[rev-vdW-DF2] AlI adsorbed on Al-terminated Ni2Al3(10-11): d_min(Al_ads-Al_surf) = 2.66 Å, adsorbate Al–I bond length = 2.54 Å
[rev-vdW-DF2] Al(CH₂CHCH₂)(C₂H₅)₂ on Al-terminated NiAl(100) (remark: some starts fell apart, so it may be short-lived): d_min(Al_ads-Al_surf) = 2.63 Å, d_min(C–Al), adsorbate C to surface Al = 2.02 Å, longest Al–C bond in the adsorbed species = 2.38 Å, internal C-C bond length of the adsorbate = 1.53 Å